formula	space group	functional	magnetic moment [μB per atom]
Mo2CoNi	Pmm2	r²SCAN	0.00
Y3Sc5	Pmm2	r²SCAN	0.65
Rb2AlTe3O12	R-3m	r²SCAN	0.06
TlRa2LaCu2O7	Pmm2	r2SCAN+U	0.00
SrCo(PO4)2	C2/m	r2SCAN+U	0.00
MoFe14Si	Cmmm	r²SCAN	2.15
Fr2KCuF6	Fm-3m	r²SCAN	0.00
CsSrTiF6	Imma	r2SCAN+U	0.11
Ba3ZnIn	P21/c	r²SCAN	0.05
Cs2Mn(SO4)F3	P21/c	r2SCAN+U	0.00
BaNi3(CO3)4	R32	r2SCAN+U	0.00
Rb3KPd2As2	Pm	r2SCAN+rVV10	0.13